Simulation summary

With PBEsol ΔSCF on r2SCAN+rVV10 geometries, we obtain for a surface F atom (bonded to Hf, and to Al of the adsorbate; 0.4 Å below the adsorbate-free surface's top heavy atom) beside reacted AlMe3 (split into CH3Al (on F) and C2H6 (with no bond to the surface)) on surface-fluorinated (-111)-oriented monoclinic HfO<sub>2</sub> (fluorine areal density 18.3 nm⁻²) (surface coverage 0.76 nm⁻²) (remark: its lab check passed, but had no case like this; the surface is metastable, as it has a lower form; other products may be lower; less sure, as electrons probably drifted into a level that the hole pulls down) a F 1s binding energy (referenced to the vacuum level of the adsorbate-free surface, calibrated to one measured line) of 693.14 eV. Calculations on an F atom (bonded to B; accepting an H bond from O; one of 3 alike) of intact adsorbed BF3 on amorphous Al<sub>2</sub>O<sub>3</sub> with 7.2 OH groups/nm² (surface coverage 0.90 nm⁻²) with r2SCAN ΔSCF on r2SCAN+rVV10 geometries (remark: its lab check passed, but had no case like this; one small patch, and a learned potential made the glass; the surface is metastable, as it has a lower form; a bond of the surface opens) yield a F 1s binding energy (referenced to the vacuum level of the adsorbate-free surface, calibrated to one measured line) of 691.34 eV. With RPBE ΔSCF on r2SCAN+rVV10 geometries, we obtain for an F atom (in F3W; bonded to W, and to Ru of the surface; one of 2 alike) of the adsorbed product of the step WF4* → WF3* + F* (earlier: WF6 dissociates at its bond to F, then the fragment gives F to the face) on bare Ru(0001) slab (surface coverage 0.99 nm⁻²) (remark: its lab check passed, but had no case like this; the product may have lower forms) a F 1s BE (vs. E<sub>F</sub>, one-point calibration to experiment) of 684.11 eV.